Calculated properties

Within HSE06, O vacancy in Bi2O2S [I4/mmm] (remark: further charges may be stable; By its imaginary polar vibration the perfect crystal would distort at 0 K, and these numbers are for the undistorted form) is found to have a (2+/0) defect level above the top of the valence band of 1.51 eV and a (2+/0) defect level below the bottom of the conduction band of 0.05 eV. The V$_\text{La}$ defect in LaAs$_2$P$_3$ [P2$_1$/m] was studied in r2SCAN with HSE06 band edges, where its (0/-) defect level above the top of the valence band equals 0.02 eV, its (0/-) defect level below the bottom of the conduction band equals 0.07 eV, its (-/2-) defect level above the top of the valence band equals 0.08 eV and its (-/2-) defect level below the bottom of the conduction band equals 0.01 eV. The S$_\text{O}$ defect in α-gallium phosphate (Wyckoff position 6c at (0.13, 0.73, 0.8)) was studied in DD-RSH-CAM, where its (2+/+) defect level above the top of the valence band equals 2.42 eV, its (2+/+) defect level below the bottom of the conduction band equals 7.11 eV, its (+/0) defect level above the top of the valence band equals 3.30 eV and its (+/0) defect level below the bottom of the conduction band equals 6.23 eV. The V$_\text{O}$ defect in monoclinic yttrium oxide (4i site at (0.03, 0, 0.66)) was studied in DD-RSH-CAM (remark: further charges may be stable), where its (-/2-) defect level above the top of the valence band equals 6.40 eV and its (-/2-) defect level below the bottom of the conduction band equals 0.52 eV. Within r2SCAN+rVV10 with HSE06 band edges, the O$_\text{Sb}$ defect in ordered AlSb$_{0.25}$As$_{0.75}$ [P$\bar{4}$3m] is found to have a (+/0) defect level above the top of the valence band of 1.15 eV, a (+/0) defect level below the bottom of the conduction band of 0.21 eV, a (0/-) defect level above the top of the valence band of 1.20 eV and a (0/-) defect level below the bottom of the conduction band of 0.16 eV. Br on Se's site in ScPSe3S [P-1] (site 2i at 0.41 0.26 0.37) was studied in r2SCAN+rVV10 with HSE06 band edges, where its (+/0) defect level above the top of the valence band equals 1.21 eV, its (+/0) defect level below the bottom of the conduction band equals 0.79 eV, its (0/-) defect level above the top of the valence band equals 1.38 eV and its (0/-) defect level below the bottom of the conduction band equals 0.62 eV. The (Fe$_\text{Ga}$ + C$_\text{Ga}$) complex in GaN (gallium nitride) was studied in HSE06, where its (2+/+) defect level above the top of the valence band equals 0.31 eV, its (2+/+) defect level below the bottom of the conduction band equals 2.89 eV, its (+/0) defect level above the top of the valence band equals 2.03 eV and its (+/0) defect level below the bottom of the conduction band equals 1.17 eV. Within HSE06, Mg vacancy in Mg2Si2AsP3 [C2] (remark: further charges may be stable) is found to have a (4+/3+) defect level above the top of the valence band of 0.26 eV, a (4+/3+) defect level below the bottom of the conduction band of 1.67 eV, a (3+/0) defect level above the top of the valence band of 0.35 eV, a (3+/0) defect level below the bottom of the conduction band of 1.58 eV, a (0/-) defect level above the top of the valence band of 0.63 eV and a (0/-) defect level below the bottom of the conduction band of 1.31 eV. The Vac$_\text{Ba}$ defect in V$_8$BaO$_{21}$ [P$\bar{1}$] was studied in r2SCAN with HSE06 band edges (remark: further charges may be stable), where its (2+/2-) defect level above the top of the valence band equals 1.26 eV and its (2+/2-) defect level below the bottom of the conduction band equals 1.16 eV. Within r2SCAN+rVV10 with HSE06 band edges, a silicon dopant on an aluminum site (Si_Al) in AgAl2CuTe4 [I-4] (crystallographic site 2b, atomic coordinates (0, 0, 0.5)) (remark: further charges may be stable) is found to have a (+/-) defect level above the top of the valence band of 1.34 eV and a (+/-) defect level below the bottom of the conduction band of 0.78 eV. The Sb$_\text{Se}$ defect in ScSbSe$_3$ [R3m] (3a (0, 0, 0.82)) was studied in DD-RSH-CAM, where its (0/-) defect level above the top of the valence band equals 0.01 eV and its (0/-) defect level below the bottom of the conduction band equals 1.25 eV. Within HSE06, the N$_\text{O}$ defect in Ga$_6$Sr$_5$O$_{14}$ [P2$_1$/c] (Wyckoff 4e, x = 0.34, y = 0.24, z = 0.64) is found to have a (3+/2+) defect level above the top of the valence band of 0.62 eV, a (3+/2+) defect level below the bottom of the conduction band of 4.14 eV, a (0/-) defect level above the top of the valence band of 2.57 eV and a (0/-) defect level below the bottom of the conduction band of 2.19 eV.